Ge₂SiN₄ (Pm, No. 6) was studied in DFT-r2SCAN, where its electron effective mass m* equals 0.33 m0.
Within HSEsol, a nanosheet of ZrSSe (using the SnSSe cell parameters) is found to have a VBM depth below vacuum of 6.42 eV.
the Nb-V-Ni compound Nb₃V₂Ni₁₃ (Cmmm, No. 65) was studied in DFT-PBE, where its volume equals 12.2 Å³/atom.
Within DFT-PBE, titanium orthosilicate (Cmmm, No. 65) (uniaxial strain ε = -2.25% along [100]) is found to have an E(ε) − E(0) of 6.467 meV per atom and an axial stress under uniaxial loading (tensile positive) of -9.610 GPa.
Within DFT-PBE, potassium hexahydridoplatinate (Fm3̄m, No. 225) is found to have an electron effective mass m* of 0.59 m0.
the Fe-Pt-Ni compound Fe₄Pt₅Ni₇ (P4̄m2, No. 115) (+3% shear, axes [100] and [001]) was studied in MACE-MPA-0 (machine-learned potential), where its E(ε) − E(0) equals 4.350 meV per atom and its τ equals 3.614 GPa.
strontium zirconate (Cmcm, No. 63) (-0.75% biaxial strain parallel to (001)) was studied in DFT-PBEsol, where its E(ε) − E(0) equals 1.481 meV per atom and its average in-plane stress (tensile positive) equals -2.079 GPa.
GeSb₂S₄ (R3m, No. 160) was studied in r²SCAN+rVV10 (remark: doubtful: it includes the strain energy of another functional's geometry), where its E_f equals -0.26 eV atom⁻¹.
Within DFT-PBE, NiAs-type TiTe (P63/mmc) is found to have a density of states within about 0.2 eV of the Fermi energy of 0.717 states/eV per atom.
Within PET-MAD-S 1.6 (machine-learned potential), B₄PN₃ (P4̄3m, No. 215) is found to have a G_VRH of 258.6 GPa, a Young's modulus (Voigt–Reuss–Hill average) of 588.7 GPa, an elastic constant C11 of 563.5 GPa, an elastic constant C12 of 124.9 GPa, an elastic constant C44 of 288.8 GPa and a ν (Hill average) of 0.138.
Within TPSS, barium strontium zirconium oxide (BaSrZr₂O₆) (P4/mmm, No. 123) (+3% biaxial strain parallel to (001)) is found to have a calculated min. direct gap of 3.439 eV.
magnesium tin oxide (MgSnO₂) (Pm, No. 6) was studied in PBE+D3(BJ), where its unit cell dimension a equals 6.162 Å, its lattice constant b equals 4.012 Å, its unit-cell edge length c equals 8.365 Å, its D_calc equals 4.284 g/cm^3, its average nearest-neighbor distance equals 2.051 Å and its lattice parameter β (conventional cell) equals 100.2 °.
WMo₃S₃Se₅ (P3m1, No. 156) (+3% shear, axes [0001] and [11̄00]) was studied in PBE+D3(BJ), where its E(ε) − E(0) equals 1.182 meV per atom and its τ equals 0.648 GPa.
Within DFT-PBEsol, Co3PdSi4 (R3) (+2% biaxial strain in the (10-10) plane) is found to have a unit-cell edge length c of 8.032 Å, a D_calc of 7.065 g/cm^3, an average nearest-neighbor distance of 2.335 Å, a shortest Si nearest-neighbour distance of 2.301 Å, a maximum distance from Si to its first-shell neighbors of 2.968 Å and a strain perpendicular to the (101̄0) plane of -1.699 %.
Within DFT-PBE, PbSn4Se5 (I4/mmm) (-2.4% uniaxial strain along [100]) is found to have a unit-cell edge length c of 30.48 Å, a D_calc of 6.385 g/cm^3, an average nearest-neighbor distance of 3.006 Å, a shortest Se nearest-neighbour distance of 2.991 Å, a maximum distance from Se to its first-shell neighbors of 3.112 Å and an average strain perpendicular to the loading direction of 0.806 %.
Pb2MgSeTe2 (P-3m1) (on the lattice of Pb2CdSeTe2) was studied in DFT (LDA), where its calculated VBM–CBM gap equals 0.48 eV.